trigonal NbTaHf [No. 156], vanadium incorporated on the niobium sublattice, 1/9 substitution by PET-OMat-S (machine-learned potential) → substitution energy 0.31 eV
trigonal Sn4Ni3Pt2 [No. 156], neutral antisite tin on the platinum sublattice (8-fold site), supercell size: 36 atoms by PBEsol+DMFT → largest lasting moment of a d shell in the paramagnet 0.070 μB, largest instantaneous moment of a d shell 0.974 μB
hexagonal Ga2Mo2C [No. 194], oxygen incorporated on the carbon sublattice, 12.5% O doping by GAM → density of states within about 0.4 eV of the Fermi level 0.416 states/eV per atom
WNbS3Se, 2D sheet by GGA-PBEsol → density of states within about 0.4 eV of the Fermi level 0.458 states/eV per atom
Ba2SnTe3 [C2/c], (001) surface, 9.0 Å film by HSE06 → calculated smallest direct gap 2.357 eV
Zr3S4Se2 [P-3m1], V substituting for Zr (next to 6 S), 8.33% V by PBEsol+DMFT → largest lasting moment of a d shell in the paramagnet 1.827 μB, largest instantaneous moment of a d shell 2.338 μB
BeZnTe2 [P3m1], (11-20) surface, 4.1 Å film by MACE-MPA-0 (machine-learned potential) → surface energy 0.18 J/m²
monoclinic CuYSe2 [No. 14], neutral copper-site vacancy, 32-atom supercell, referenced to the pure elements by PET-OMAD-S (machine-learned potential) → formation energy 0.10 eV
Ca4Ta4SO13 [Pmm2], middle pair by MACE-MPA-0 (machine-learned potential) → interaction energy of the pair (negative for attraction) -1.952 eV
monoclinic Ta4Hf2C5 [No. 12], boron incorporated on the carbon sublattice (next to 6 Hf), 1/15 substitution by PET-OMAD-S (machine-learned potential) → substitution energy 0.66 eV
monoclinic Pt2Sn2S7Te [No. 8], neutral antisite tin on the platinum sublattice, 24-atom supercell, referenced to the pure elements by MACE-MPA-0 (machine-learned potential) → formation energy 0.08 eV
ZrSHBr [R3m], sheet, 2 layers by HSE06+D3(BJ) → calculated smallest direct gap 1.428 eV